{"formula": "VTi2Li2N5", "sg": "P-1, No. 2", "xc": "r2SCAN", "volume per atom [A^3/atom]": 10.7}
{"formula": "Pd6LaSi3", "sg": "P6_3/m, No. 176", "xc": "r2SCAN", "density [g cm⁻³]": 8.59, "formation energy with respect to competing phases [meV/atom]": 28, "E_coh [eV per atom]": 5.04, "DOS at E_F [per eV per atom]": 0.50}
{"formula": "rhombohedral bismuth iron oxide", "sg": "R3c, No. 161", "observed": "BiFeO3 (perovskite): saturation moment per atom = 0.01 μB (in a saturating field, 5 K, weak ferromagnetism of canted antiferromagnet, epitaxial film, SQUID magnetometry)", "xc": "HSE06", "net spin moment [μ_B/atom]": 0.00}
{"formula": "SnN2O6", "sg": "P-3m1, No. 164", "xc": "r2SCAN+rVV10", "volume per atom [A^3/atom]": 13.0}
{"formula": "Ni4ErB(10-10)", "sg": "P6/mmm, No. 191", "case": "no spin", "xc": "r2SCAN", "E_surf [J m⁻²]": 2.23}
{"formula": "WAg2CaS4", "sg": "Imma, No. 74", "xc": "r2SCAN", "heat of formation [eV per atom]": -0.73}
{"formula": "Al3Si4Sb3", "sg": "Pca2_1, No. 29", "xc": "r2SCAN+rVV10", "heat of formation [eV per atom]": -0.09}
{"formula": "CaCsP", "sg": "P4/nmm, No. 129", "xc": "LAK", "net spin moment [μ_B/atom]": 0.00}
{"formula": "Sn3Al2N4", "sg": "P3m1, No. 156", "xc": "r2SCAN+rVV10", "volume per atom [A^3/atom]": 16.9}
{"formula": "TiAlSmCaO6", "sg": "Pc, No. 7", "xc": "B3LYP", "remark": "4f moments left out", "net spin moment [μ_B/atom]": 0.00}
{"formula": "Hf3WN6", "sg": "Ibca", "xc": "PET-MAD, harmonic, on a structure that the potential relaxed and DFT didn't", "minimum optical mode frequency at Γ from a machine-learning force field (MLFF, imaginary modes negative) [cm⁻¹]": 73, "maximum phonon frequency at Γ from a machine-learned interatomic potential (no NAC) [cm⁻¹]": 791, "phonon ω_min over cell-doubling q (ML potential, < 0 if imaginary) [cm⁻¹]": 60, "imaginary soft-mode frequency from an ML potential (most negative value, 0 if none) [cm⁻¹]": 0, "maximum phonon frequency (machine-learning potential) [cm⁻¹]": 805, "average phonon frequency from a machine-learning interatomic potential [cm⁻¹]": 377}
{"formula": "Sr2Ca3O5", "sg": "Immm", "xc": "r2SCAN", "heat of formation [eV per atom]": -3.09}